DFT results

compound & space group & system & functional & result \\
\hline
MgIrZn & - & (110) film, about 9 Å thick & HISS+SOC & mean density of states in a window of roughly ±0.2 eV centred on EF 0.430 states/eV per atom \\
ScCrAs₂(112̄0) surface & R3̄m, #166 & 7.5 Å thin film & mBEEF & mean density of states in a window of roughly ±0.2 eV centred on EF 0.402 states/eV per atom; electron spin polarization in an energy window around EF 38.29 %; maximum local spin moment 3.555 Bohr magnetons \\
Cd₂OTe & I4̄2d, #122 & - & PBEsol & mean density of states in a window of roughly ±0.2 eV centred on EF 0.136 states/eV per atom \\
Mg5Ni & P4/mmm & (110) surface, 8.8 Å film & PBEsol & mean density of states in a window of roughly ±0.2 eV centred on EF 0.584 states/eV per atom \\
Y₃PdAl₃Si₂(101̄0) surface & P6̄2m, #189 & 5.9 Å thin film & PBEsol & mean density of states in a window of roughly ±0.2 eV centred on EF 0.378 states/eV per atom \\
HfNbCoSi₂(0 1 0) surface & C2/m, #12 & 5.7 Å thin film & r2SCAN+rVV10 & mean density of states in a window of roughly ±0.2 eV centred on EF 0.778 states/eV per atom \\
LiNi₂Si(1 1 0) surface & Fm3̄m, #225 & 3.9 Å thin film & HISS & mean density of states in a window of roughly ±0.2 eV centred on EF 0.241 states/eV per atom \\
Pd₃Te₂(0001) surface & R32, #155 & 5.3 Å thin film & r²SCAN & mean density of states in a window of roughly ±0.2 eV centred on EF 0.737 states/eV per atom \\
Ca₂PtAs₂ & - & slab cut parallel to the (001) plane, thickness: approx. 10 Å, indexing: ordered cell, substitution: Bi for outermost As & HSE06 & mean density of states in a window of roughly ±0.2 eV centred on EF 0.308 states/eV per atom \\
Sn2Ge3C & Imm2 & - & HSE06 & mean density of states in a window of roughly ±0.2 eV centred on EF 0.086 states/eV per atom \\
HfV₂P & Cmcm, #63 & - & PBEsol & mean density of states in a window of roughly ±0.2 eV centred on EF 0.496 states/eV per atom \\
Ta₄Ru₃Al(1 1 0) surface & P4/mmm, #123 & 6.3 Å thin film & r2SCAN+D3(BJ)-ATM & mean density of states in a window of roughly ±0.2 eV centred on EF 0.620 states/eV per atom \\